- IrIn8Ga24P31 [R3m]: r2SCANh volume 21 Å³/atom
- LiVO2(OH)2 [C2/c, no. 15]: r2SCAN+rVV10 net moment 0.0 μB/atom
- CaCu2O4 [Pbcm, no. 57]: HSE06 calculated least direct gap 2.27 eV, density 4.75 g/cm³, energy above competing phases 35 meV/atom
- TiSiSe [P4/nmm, no. 129]: r2SCAN shear modulus 45 GPa, Young's modulus 105 GPa
- CsThIr3Si3 [P4/nmm]: r2SCAN+rVV10 net moment 0.0 μB/atom
- KAsF6 [R-3, no. 148]: r2SCAN shear modulus 11 GPa, Young's modulus 28 GPa
- Li2Sc2Zr5N8 [P-3m1, no. 164]: r2SCAN energy of formation -1.8 eV/atom
- Tm2ZrS5 [Pnma, no. 62]: r2SCAN+rVV10 (remark: 4f moments left out) net moment 0.0 μB/atom
- GeSb4Se7 [P-3m1, no. 164]: HSE06 calculated band gap 0.3 eV
- MnBe2As2 [P-3m1]: r2SCAN net moment 0.0 μB/atom
- CaBi2MgCdI2Br10 [C2, no. 5]: HSE06 calculated least direct gap 3.67 eV
- YB6 [Pm-3m, no. 221], (211) surface plane: r2SCAN surface energy 1.9 J/m2